According to r2SCAN+rVV10 and r2SCAN, Ag2ZnSiTe4 (I-4, tetragonal) has a maximum longitudinal piezoelectric coefficient e33* of 0.11 C/m2, a maximum longitudinal piezoelectric strain constant of 2.4 pC/N, a maximum shear piezoelectric coefficient d of 6.6 pC/N, a hydrostatic piezoelectric strain coefficient (magnitude) of 0.0 pC/N, an effective g33 along the optimum direction of 23.8 mV m/N and a largest squared thickness coupling factor of 0.1 %.